Simulation summary

Within DFT (PBEsol), interstitial C atom at the boundary between fcc Ir grains meeting on (1 -4 1)/(-11 -4 5), asymmetric Σ27, 35.4° (site ranked 3 of 148 by stability with a machine-learned interatomic potential (1 = most stable), 1.06 solute atoms/nm²) (remark: not checked against measurements; the solute changed the boundary's structure) is found to have a segregation energy from its most stable site in bulk Ir (negative if bound) of -2.20 eV.
InSb:P (F-43m, N_P = 4.5×10²⁰ cm⁻³, 3.12% of Sb sites) (ordered doping with neutral centers, lattice parameters constrained to undoped r2SCAN+rVV10 values, excluding spin-orbit coupling) was studied in DFT (r2SCAN) (remark: not checked against measurements), where its band velocity relative to the undoped band's (corrected for the array's band folding, conduction band, at the level that one electron per dopant would reach) equals 0.98, its spectral weight kept by the unfolded band (conduction band, at the level that one electron per dopant would reach) equals 98 %, its share of the band on P (conduction band, at the level that one electron per dopant would reach) equals 2.5 % and its share of the band on the replaced atom before doping (conduction band, at the level that one electron per dopant would reach) equals 1.4 %.
An O atom (bonded to 2 Ga and 1 Zn; 3.04 Å from the defect) at an O vacancy (charge 0; the missing O was bonded to 1 Ga and 2 Zn; nearest metals Ga at 1.5 Å, Zn at 1.6 Å, Zn at 1.8 Å, Zn at 2.9 Å and Zn at 3.8 Å) in amorphous gallium-zinc oxide (1:1 Ga:Zn) was studied in DFT (r2SCAN) (remark: not checked against measurements; a learned potential made the glass; with the core hole its sign may differ), where its initial-state O 1s binding-energy shift (relative to its element's mean in the defect-free film) equals -0.24 eV and its initial-state O 1s binding-energy shift (relative to the same atom without the defect) equals -0.19 eV.
Within r2SCAN+rVV10, an α-In2Se3-type monolayer of In2Se2Te (Se-In-Se-In-Te from the bottom) (polar form: fourfold metal down, structure: reversed, fourfold metal up, lattice of the polar form) (remark: not checked against measurements) is found to have an energy relative to the polar form of -1.90 meV per 5-atom cell and an electrostatic potential step (vacuum above minus below) of 1.516 V.
Within PBEsol on r2SCAN geometries, Zn diffusing by the vacancy mechanism in hexagonal niobium nitride [No. 187] (substitutional on the N site, paired with V_N) (remark: not checked against measurements; activation energies built on it missed their lab check) is found to have a migration barrier (within the (001) plane) of 2.80 eV, a upper bound on the migration barrier (in all three dimensions) of 5.34 eV and a top of the highest hop in which the guest moves (above the lowest guest-vacancy pair) of 0.96 eV.
Within transition-state theory on HSE06-D3(BJ) on r2SCAN+rVV10 geometries, one Cl atom on free-standing monolayer 1H-MoS2 with O in place of one S of the upper face (remark: not checked against measurements; bonds of the sheet break open; new bonds form within the sheet; the atom probably desorbs more easily than it passes; rough, by a factor of ten or more; no tunnelling) is found to have a log10 of the rate of crossing the barrier through the sheet in s⁻¹ (from where it lands from above, 25 °C) of -103.7 and a log10 of the rate of crossing the barrier through the sheet in s⁻¹ (from where it lands from above, 400 °C) of -39.7.
The reaction Al* + 3 F* + 2 NMe3(g) → Al vacancy + AlF3(NMe3)2(g) at a top Al atom (originally bonded to 6 F) on 6-fold site of α-AlF3(01-12) (in-plane supercell area: 1.92 nm2) was studied in r2SCAN+rVV10 (remark: not checked against measurements), where its overall reaction energy per atom removed equals 2.54 eV.
Within ωB97M-V//ωB97X-D3(BJ), the gas-phase protolysis AlCl2F + HF → AlClF2 + HCl is found to have a Eckart tunneling factor at the highest transition state (100 °C) of 1, a Eckart tunneling factor at the highest transition state (200 °C) of 1, a Eckart tunneling factor at the highest transition state (300 °C) of 1 and a Eckart tunneling factor at the highest transition state (400 °C) of 1.
Within transition-state theory on r2SCAN+rVV10, one N2 molecule in amorphous TiSi2O6 (at one cell's bottleneck, in a ring of 2 Ti, 4 Si and 6 O atoms, centred 1.89 Å from the nearest atom of the undisturbed glass, closest contact N to O 2.52 Å) (remark: not checked against measurements; a learned potential made the glass; uncertain by an order of magnitude or more; a real film may be far more permeable) is found to have a log10 of the permeability in mol/(m s Pa) (that cell's, dilute gas, 25 °C) of -33.8, a log10 of the permeability in mol/(m s Pa) (that cell's, dilute gas, 200 °C) of -27.0, a log10 of the permeability in mol/(m s Pa) (that cell's, dilute gas, 400 °C) of -23.5 and a log10 of the permeability in mol/(m s Pa) (that cell's, dilute gas, 900 °C) of -19.8.
Within DFT (r2SCAN), a Ga atom (bonded to 4 O; 3.57 Å from the defect) at interstitial H (charge +1; as a hydroxyl; nearest metals Ga at 2.4 Å, Ga at 2.6 Å, Zn at 2.6 Å, Ga at 2.6 Å and Zn at 3.2 Å) in amorphous gallium-zinc oxide (2:1 Ga:Zn) (remark: such values missed their lab check; a learned potential made the glass) is found to have a quadrupole coupling C_Q of ⁷¹Ga of -14.3 MHz and a field-gradient asymmetry η of 0.16.
Within transition-state theory on r2SCAN+rVV10, the reaction Se-Se + HCl → Se-Cl + H-Se of one molecule with one Se-Se bond in amorphous GeSe2 (at one 2.4 Å bond picked for a low transition state, with the attacked Se bonded to 1 Ge and 1 Se, and the leaving Se to 1 Ge and 1 Se at an angle of 94° to the bond) (remark: not checked against measurements; a learned potential made the glass; the highest of 2 saddles; rough, as the saddle's unstable mode wasn't resolved; no tunnelling or back reaction) is found to have a log10 of the prefactor in s⁻¹ (including the zero-point term, 25 °C) of 12.7, a log10 of the rate constant in s⁻¹ (once the molecule is beside the bond, 400 °C) of 3.9, a log10 of the rate per bond in s⁻¹ (in equilibrium with the gas at 1 bar, 400 °C) of -4.7, a log10 of the prefactor in s⁻¹ (including the zero-point term, 400 °C) of 12.8, a log10 of the rate constant in s⁻¹ (once the molecule is beside the bond, 900 °C) of 7.7 and a log10 of the rate per bond in s⁻¹ (in equilibrium with the gas at 1 bar, 900 °C) of -0.2.
Within G0W0@ωB97X-D3(BJ)//ωB97X-D3(BJ), gaseous HONO (name: nitrous acid) (remark: not checked against measurements) is found to have a binding energy of occupied level 6 (counted from the highest, with levels of like energy grouped) of 23.6 eV, a binding energy of occupied level 7 (counted from the highest, with levels of like energy grouped) of 33.2 eV and a binding energy of occupied level 8 (counted from the highest, with levels of like energy grouped) of 38.0 eV.
Within optB86b-vdW, the ZrSe2(1L)/Al2Se3(1L) stack (polar Al2Se3, α-In2Se3 prototype) (1×1 ZrSe2 on the tetrahedral side of a 1×1 polar layer strained to match, P toward ZrSe2) (remark: not checked against measurements; rough, as the gap is nearly or fully closed) is found to have a valence band maximum relative to the vacuum above of -5.321 eV and a conduction band minimum relative to the vacuum above of -5.324 eV.
Within RPBE//r2SCAN+rVV10, the removal of one surface atom as CH4(g) on H-terminated 4H-SiC(000-1) (one H per top C atom) after adsorption of 4.1 H per nm² (in-plane supercell area: 0.98 nm2) (remark: not checked against measurements; a rebuilt layer, which a real surface needn't reach; an upper bound; on the hexagonally stacked one of this polytype's two terraces) is found to have a removal energy (at the easiest site found, with any ligands taken from the surface) of 1.16 eV.
A surface Ge atom (bonded to 3 Ge, and to O of the adsorbate; 3.3 Å below the adsorbate-free surface's top heavy atom) beside reacted O3 (split into 2 × O (on Si) and O (on Ge and Si)) on chlorine-passivated Si0.5Ge0.5(100)-2×1 surface (one Cl on each dimer atom) (adsorption density 0.82 nm⁻²) was studied in r2SCAN+rVV10 (remark: one random arrangement of the alloy; other products may be lower), where its shortest bond length Ge-Ge equals 2.40 Å, its longest bond length Ge-Ge equals 2.43 Å and its bond length Ge-O (to the adsorbate) equals 1.79 Å.
the protolytic elimination of HCl from RuCl2(CO)3 + HI to form RuClI(CO)3 in the gas phase was studied in CCSD(T)//ωB97X-D3(BJ) (remark: the same calculation in ωB97M-V missed its lab check on transition metals' reaction enthalpies), where its reaction enthalpy at 298 K equals -40.0 kJ/mol.
Within harmonic transition-state theory on r2SCAN+rVV10//rev-vdW-DF2, the reaction Ru(C6H6)(tmm)* → Ru(cyclo[CCHCHCHCHCH])(tmm)* + H* on Ru(0001) precovered with 10.1 H per nm² (1.59 nm² cell, tmm: trimethylenemethane) (remark: the same calculation in rev-vdW-DF2 missed its lab check on clean surfaces' barriers; the barrier may be too high, as the path starts above the reactants' lowest state; the search may have missed a lower arrangement of the layer; any barrier to entering the layer is left out; may be too fast, as any rise to the separated fragments isn't counted) is found to have a log10 of the reaction probability per collision from the gas (300 °C, if the layer doesn't block it) of 0.0.
Within DFT (r2SCAN), Na on Ga's site in wurtzite GaN [P63mc] (charge -2, C3v symmetry, atom: the defect's Na, with 4 N as neighbours) is found to have a single-atom (Einstein) wavenumber (stiffest axis, with all other atoms held) of 330 cm-1, a single-atom (Einstein) wavenumber (middle axis, with all other atoms held) of 327 cm-1 and a single-atom (Einstein) wavenumber (softest axis, with all other atoms held) of 309 cm-1.
Within rev-vdW-DF2, AlH(hfac) adsorbed on Al/Cu-terminated η2-CuAl(001) (axes b < c < a) (hfac: hexafluoroacetylacetonate) (remark: some starts fell apart, so it may be short-lived) is found to have a net Bader charge on the adsorbate of -1.24 e, a work function change on adsorption (one adsorbate per 1.48 nm²) of 0.49 eV and a highest harmonic wavenumber of the adsorbate of 3102 cm-1.
The F_O-N_O complex in monoclinic zirconia [No. 14] (charge +1, spin 1/2, on the O site with 3 Zr at a mean 2.09 Å and the O site with 3 Zr at a mean 2.09 Å, about C1 symmetry, nucleus: N with 3 Zr at 2.13 to 2.20 Å, part of the defect and with the most spin) was studied in DD-PBE0 on HSE06 geometries (remark: this charge is never the stable one), where its isotropic ¹⁴N hyperfine coupling a equals 15.7 MHz, its axial ¹⁴N hyperfine coupling b (A∥ = a + 2b) equals 36.1 MHz, its quadrupole coupling eQVzz/h of ¹⁴N equals 6.36 MHz and its net spin on the atom (in its Voronoi cell) equals 0.846 electrons.
Within ωB97M-V/C-PCM//B3LYP-D4, the aqueous cleavage of the Ge-Ge bond of Ge(OGeH3)2(GeH3)-GeH3 (a cluster model of germanium under its native oxide) by F⁻ (direct mechanism with no adduct intermediate, 3 additional explicit waters, etchant concentration 1 mol/L) (remark: this method missed its lab check; the change with temperature is unreliable; ωB97M-V's barriers for Ge and SiGe are far above those from measured etch rates) is found to have a log10 of the Eyring rate per bond in s⁻¹ (80 °C, 1 mol/L of etchant) of -5.6.
Within DD-r2SCAN, the H_i-O_i complex in monoclinic hafnium oxide (M_tot = 1 μ_B at q = 0, M_tot = 0 μ_B at q = -1) (remark: one charge is never the lowest (negative U); the host also self-traps holes; from an extrapolated curve; such barriers missed their lab check, and real ones can be far lower) is found to have a classical capture barrier from the configuration-coordinate curves (hole capture at charge -1) of 0.07 eV.
a shorted capacitor of polar (Pca21) Hf0.5Zr0.5O2 (001) between Ti-ended TiN(111) electrodes (8 cation planes thick, ordered alloy, rock-salt TiN strained to fit the film, abrupt single-domain model, polarization counted from cubic fluorite, with Nb in place of the metal of the electrode's first plane at its top interface) was studied in spin-polarized r2SCAN+rVV10 on geometries relaxed without spin (remark: not checked against measurements), where its energy difference between the polarities (polarized up minus down) equals -0.41 J/m².
Within r2SCAN+rVV10, polar orthorhombic (Pca21) Hf0.5Zr0.5O2 with Sr on 3.12% of the cation sites and compensating vacancies on 1.56% of the O sites ((001) film at +2% biaxial strain, one quasi-random Zr16Hf15SrO63 cell, lowest unconstrained path found for polarization reversal in 32 formula units) is found to have a volume per cation site (at the transition state) of 34.94 Å³ and a calculated band gap (at the transition state) of 4.0 eV.
An In atom (bonded to 6 O; 3.75 Å from the defect) at an O vacancy holding two H (charge 0; as two H on metals; the missing O was bonded to 2 In, 1 Ga and 1 Zn; nearest metals In at 2.0 Å, In at 2.2 Å, Ga at 2.3 Å, Zn at 2.8 Å and Ga at 3.3 Å) in non-crystalline In–Ga–Zn oxide with [In]:[Ga]:[Zn] = 3:1:2 was studied in DFT (r2SCAN) (remark: not checked against measurements; a learned potential made the glass; includes a lasting rearrangement of the glass; with the core hole its sign may differ), where its initial-state In 1s binding-energy shift (relative to its element's mean in the defect-free film) equals -0.15 eV and its initial-state In 1s binding-energy shift (relative to the same atom without the defect) equals 0.07 eV.
A C atom (in C4H10NSi; bonded to 3 H and C; one of 2 alike) of reacted SiH3(NEt2) (split into C4H10NSi (on Rh) and 3 × H (on Rh)) on bare Rh(111) surface (adsorption density 1.01 nm⁻²) was studied in PBEsol ΔSCF on r2SCAN+rVV10 geometries (remark: not checked against measurements; other products may be lower; the hole is probably overscreened in this small cell; a charge-transfer final state, so the main line may lie higher), where its core-level C 1s binding-energy shift (relative to C bonded to 3 H and C in gaseous SiH3(NEt2), after adding the adsorbate-free surface's work function) equals -0.68 eV.
Within LAK on r2SCAN geometries, an In atom (bonded to 6 O; 2.75 Å from the defect) at interstitial H (charge +1; as a hydroxyl; nearest metals Zn at 2.2 Å, Zn at 2.5 Å, In at 2.7 Å, In at 2.8 Å and Zn at 2.8 Å) in amorphous indium-zinc oxide (1:3 In:Zn) (remark: such values missed their lab check, which had only other elements; a learned potential made the glass) is found to have a quadrupole coupling C_Q of ¹¹⁵In of 112 MHz.
The V_Nb–Cl complex in trigonal diniobium nitride [No. 162] was studied in RPBE on rescaled r2SCAN geometries (remark: not checked against measurements; the lowest interstitial has a host atom off its site, which may take a high barrier to reach; in the undisturbed crystal it would dissolve less, bind to vacancies more strongly and perhaps move faster), where its log10 of the vacancies per host atom needed to trap half of the Cl (100 °C) equals -49.3, its log10 of the vacancies per host atom needed to trap half of the Cl (400 °C) equals -27.5 and its log10 of the vacancies per host atom needed to trap half of the Cl (800 °C) equals -17.4.
An O atom (bonded to 1 Ga at 1.85 Å and 2 Al at 1.85 to 1.89 Å; 2.9 Å from the defect's centre; 0.9 Å into the amorphous Al2O3 from the interface at the Ga face (0001) of Al0.25Ga0.75N) at an N vacancy with added F (charge +2; 1.4 Å into the Al0.25Ga0.75N from the interface at the Ga face (0001) of Al0.25Ga0.75N) in a stack of (0001) Al0.25Ga0.75N capped with Al2O3 was studied in hybrid DFT (HSE06) (remark: one small model of the interface; the glass has partly ordered), where its intrinsic-atomic-orbital (IAO) charge of O (ground state) equals -0.83 e.
gaseous Fe(CO)3 (name: tricarbonyliron) was studied in binary-encounter-Bethe (BEB) theory on G0W0 levels//ωB97X-D3(BJ) (remark: not checked against measurements), where its electron-impact ionization rate coefficient (Maxwellian electrons, kT = 2 eV) equals 6.2e-16 m³/s, its electron-impact ionization rate coefficient (Maxwellian electrons, kT = 3 eV) equals 3.4e-15 m³/s, its electron-impact ionization rate coefficient (Maxwellian electrons, kT = 5 eV) equals 1.8e-14 m³/s and its electron-impact ionization rate coefficient (Maxwellian electrons, kT = 10 eV) equals 8.5e-14 m³/s.
An O atom (neighbours Zn at 1.96 Å (which has 5 O), Zn at 2.00 Å (4 O), In at 2.10 Å (5 O), In at 2.35 Å (6 O)) in amorphous indium-zinc oxide (1:5 In:Zn) (defect-free quenched configuration #6, spectral broadening 1 eV, measured ZnO peak used as the energy calibration standard) was studied in r2SCAN with a full core hole (remark: not checked against measurements; a learned potential made the glass), where its peak cross-section of the O K-edge absorption (1st of 3 peaks) equals 0.91 Mb, its peak cross-section of the O K-edge absorption (2nd of 3 peaks) equals 0.66 Mb and its peak cross-section of the O K-edge absorption (3rd of 3 peaks) equals 0.61 Mb.
K diffusing by the vacancy mechanism in cubic ruthenium aluminide [No. 221] (substitutional on the Al site, paired with V_Al) was studied in DFT (r2SCAN) (remark: this method missed its lab check; a structure wasn't relaxed in its final electronic state; a lower path may be missing; the vacancy wasn't relaxed in its final electronic state), where its activation energy of diffusion at a fixed vacancy concentration equals 1.80 eV.